According to r2SCAN+rVV10, orthorhombic Ta2Bi2CaO9 (1 0 0) (space group No. 36) has an electron affinity (semilocal DFT) of 4.42 eV and a semilocal ionization energy of 7.83 eV.
At the r2SCAN+rVV10 level, tetragonal TaRaO2N (2 0 1) (space group No. 123) (remark: about 0.9 eV more on a face of like energy) shows an electron affinity (semilocal DFT) of 3.15 eV and a semilocal ionization energy of 3.84 eV.
According to r2SCAN+rVV10, hexagonal ScAgO2 (10-10) (space group No. 194) has an electron affinity (semilocal DFT) of 3.23 eV and a semilocal ionization energy of 5.78 eV.
At the r2SCAN+rVV10 level, the (01-12) surface of In2(CN2)3 (space group R-3c) shows an electron affinity (semilocal DFT) of 4.12 eV and a semilocal ionization energy of 6.76 eV.
According to r2SCAN+rVV10, monoclinic Hg2TeCl3 (1 0 -2) (space group No. 14) has an electron affinity (semilocal DFT) of 4.72 eV and a semilocal ionization energy of 7.11 eV.
According to r2SCAN+rVV10, trirutile TiLi2F6 (0 0 1) (remark: about 1.5 eV more on a face of like energy) has an electron affinity (semilocal DFT) of 3.65 eV and a semilocal ionization energy of 8.75 eV.
According to r2SCAN+rVV10, orthorhombic PbSrGeO4 (0 1 1) (space group No. 19) (remark: about 0.7 eV more on a face of like energy) has an electron affinity (semilocal DFT) of 2.03 eV and a semilocal ionization energy of 5.99 eV.
According to r2SCAN+rVV10, orthorhombic Zn4CdSe4S (0 1 0) (space group No. 44) has an electron affinity (semilocal DFT) of 4.28 eV and a semilocal ionization energy of 6.04 eV.
At the r2SCAN+rVV10 level, rhombohedral SrZnC2O6 (10-14) (space group No. 148) shows an electron affinity (semilocal DFT) of 1.63 eV and a semilocal ionization energy of 6.36 eV.
At the r2SCAN+rVV10 level, monoclinic DyBr2Cl (0 0 1) (space group No. 12) (remark: 4f levels left out) shows an electron affinity (semilocal DFT) of 3.48 eV and a semilocal ionization energy of 7.70 eV.
At the r2SCAN+rVV10 level, beta-NaFeO2-type GaLiS2 (0 1 0) shows an electron affinity (semilocal DFT) of 3.06 eV and a semilocal ionization energy of 6.72 eV.
According to r2SCAN+rVV10, hexagonal Ga4SiC4 (10-10) (space group No. 186) (remark: a learned potential puts a cut that couldn't be used 1.02 J/m² lower) has an electron affinity (semilocal DFT) of 3.17 eV and a semilocal ionization energy of 4.24 eV.